Calculated properties

the hcp Ru(0001) / 4 atomic planes of hcp Ti(0001) / fcc Rh(111) junction, listed from the bottom up, matched at 16:13:16 surface cells, strained by up to 1.2%, each crystal's close-packed rows turned from the last one's by 14° then 14° | r2SCAN (remark: an idealized interface) | interlayer distance between Ti and the upper Rh: 2.09 Å | smallest Ti–Rh nearest-neighbour separation across the upper Ti/Rh interface: 2.28 Å
the hcp Ru(0001) / Pmmn Cu3Al(100) junction, listed from the bottom up, matched at 4:1 surface cells, strained by up to 2.6%, close-packed rows parallel | r2SCAN (remark: an idealized interface) | d_⊥ between lower Ru and upper Cu3Al: 2.19 Å | shortest interfacial Ru–Al bond length, lower Ru to upper Cu3Al: 2.65 Å | shortest interfacial Ru–Cu bond length, lower Ru to upper Cu3Al: 2.66 Å
bcc Mo(110) / Zr-terminated CrB-type ZrSi(010) junction, bottom layer first, 12 lower to 6 upper surface cells, strain at most 1.7%, close-packed rows parallel | r2SCAN (remark: an idealized interface) | d_⊥ between lower Mo and upper ZrSi: 2.45 Å | shortest interfacial Mo–Si bond length, lower Mo to upper ZrSi: 2.54 Å | shortest interfacial Mo–Zr bond length, lower Mo to upper ZrSi: 2.67 Å
fcc Cu(111) / 3 atomic planes of hcp Ti(0001) / 7 atomic planes of N-terminated rock-salt TiN(111) / fcc Cu(111) junction, listed from the bottom up, matched at 13:9:9:13 surface cells, strained by up to 2.1%, each crystal's close-packed rows turned from the last one's by 14° then 0° then 14°, the two leads aligned | r2SCAN (remark: an idealized interface) | vertical distance between the facing atomic planes of Ti and the Cu below it: 2.26 Å | minimum Cu-Ti distance between the bottom Cu layer and the Ti layer: 2.45 Å
the bcc Mo(110) / D513 Cu2Al3(11-20) junction, listed from the bottom up, matched at 11:2 surface cells, strained by up to 2.3%, each crystal's close-packed rows turned from the last one's by 9° | r2SCAN (remark: an idealized interface; a lower structure may exist) | d_⊥ between lower Mo and upper Cu2Al3: 2.19 Å | shortest interfacial Mo–Al bond length, lower Mo to upper Cu2Al3: 2.61 Å | shortest interfacial Mo–Cu bond length, lower Mo to upper Cu2Al3: 2.62 Å
the bcc Mo(110) / 2 atomic planes of hcp Ti(0001) / bcc Mo(110) junction, listed from the bottom up, matched at 15:14:15 surface cells, strained by up to 0.9%, close-packed rows parallel | r2SCAN (remark: an idealized interface; a layer is distorted or partly rebuilt) | vertical distance between the facing atomic planes of Ti and the Mo below it: 2.24 Å | minimum Mo-Ti distance between the bottom Mo layer and the Ti layer: 2.63 Å
bcc W(110)–bcc Mo(110)–bcc W(110) double-interface system with 7 Mo planes, bottom-up, ≤ 0.4% lattice strain, aligned close-packed directions | r2SCAN (remark: an idealized interface) | interlayer distance between Mo and the upper W: 2.23 Å | smallest Mo–W nearest-neighbour separation across the upper Mo/W interface: 2.73 Å
Ti-terminated rock-salt TiN(111) / CsCl-type RuAl(110) junction, stacking from bottom to top, 10:6 coincidence cell, strain ≤ 1.2%, close-packed rows rotated by 19° from one crystal to the next | r2SCAN (remark: an idealized interface) | interlayer spacing (between the lower TiN and the upper RuAl): 2.30 Å | smallest nearest-neighbour N–Al separation between the lower TiN and upper RuAl crystals: 3.63 Å | smallest nearest-neighbour N–Ru separation between the lower TiN and upper RuAl crystals: 3.40 Å | smallest nearest-neighbour Ti–Al separation between the lower TiN and upper RuAl crystals: 2.62 Å | smallest nearest-neighbour Ti–Ru separation between the lower TiN and upper RuAl crystals: 2.32 Å
W/TiN/W trilayer of bcc W(110) and Ti-terminated rock-salt TiN(111), 7 atomic planes thick, stacking listed from the bottom, 10:9:10 coincidence supercell, up to 1.3% strain, close-packed rows aligned | r2SCAN (remark: an idealized interface) | interfacial interlayer distance at the lower W/TiN interface: 2.35 Å | shortest interfacial W-N distance, bottom W to TiN: 3.58 Å | shortest interfacial W-Ti distance, bottom W to TiN: 2.72 Å
fcc Cu(111) / D022 Al3Ti(112) junction, stacking from bottom to top, 15:3 coincidence cell, strain ≤ 2.2%, close-packed rows rotated by 11° from one crystal to the next | r2SCAN (remark: an idealized interface) | d_⊥ between lower Cu and upper Al3Ti: 2.17 Å | shortest interfacial Cu–Al bond length, lower Cu to upper Al3Ti: 2.37 Å | shortest interfacial Cu–Ti bond length, lower Cu to upper Al3Ti: 2.44 Å
bcc Mo(110)–bcc Ta(110)–bcc Mo(110) double-interface system with 7 Ta planes, bottom-up, ≤ 3.1% lattice strain, aligned close-packed directions | r2SCAN (remark: an idealized interface) | interlayer distance between Ta and the upper Mo: 2.27 Å | smallest Ta–Mo nearest-neighbour separation across the upper Ta/Mo interface: 2.77 Å
hcp Ru(0001) / one sheet of graphene / hcp Ru(0001) junction, stacking order bottom→top, 13:16:13 surface-cell matching, strains up to 0.5%, each layer's close-packed direction rotated by 14°, then 14°, relative to the one beneath, sheet aligned by its zigzag rows | r²SCAN+rVV10 (remark: an idealized interface; a layer is distorted or partly rebuilt) | interlayer spacing (between the lower Ru and the graphene): 2.55 Å | shortest Ru-C distance (between the lower Ru and the graphene): 2.20 Å